DFT results

Crystal; Space group; Theory; Remark; Mixing enthalpy with respect to R3 SnIn₂GeO₆ and R3 SnAl₂GeO₆ [meV atom⁻¹]
SnAlInGeO₆; R3; LDA; doubtful: it includes the strain energy of another functional's geometry; -20.77